Computed values

| Compound | Symmetry | Case | Method | Remark | Result | experiment |
|---|---|---|---|---|---|---|
| Ca1 Mn2 P2 | P-3m1 | +0.75% axial strain in the [0001] direction | HSE06 | - | net magnetic moment 2.00 μB/atom | - |
| Cu1 Pd1 Zr2 | P4/mmm | - | PBEsol+SOC | - | density of states within about 0.2 eV of the Fermi level 1.104 states/eV per atom | - |
| zinc-blende beryllium monosulfide | F-43m | (110)-plane biaxial strain: +1.5%, cell clamped out of plane | DSH | - | computed band gap 4.63 eV | unstrained BeS (F-43m): band gap = 5.5 eV |
| aluminium monotelluride | Fm-3m | +1.5% axial strain in the [001] direction | vdW-DF-C09 | - | lowest optical phonon at the zone centre (negative if imaginary) 88.72 cm⁻¹ | - |
| CaC2-type yttrium dicarbide | - | - | PET-OMat-S (machine-learned potential) | without LO-TO splitting | highest zone-center phonon frequency 1638 cm-1 | - |
| Ag1 K3 O2 Rb2 Te1 | Pmm2 | - | RS-DDH | - | computed smallest direct gap 3.724 eV | - |
| Mg1 N1 O1 Sc1 | P4/mmm | -2.4% axial strain in the [001] direction | PBEsol | - | computed smallest direct gap 0.810 eV | - |
| NaICl2 | C2/c | -1% biaxial strain in the (001) plane | HSE06 | - | lattice constant a 14.97 Å; lattice constant b 4.266 Å; lattice constant c 8.181 Å; density 2.893 g/cm³; mean distance to the nearest neighbour 2.613 Å; shortest distance from Na to its first shell of neighbours 2.781 Å | - |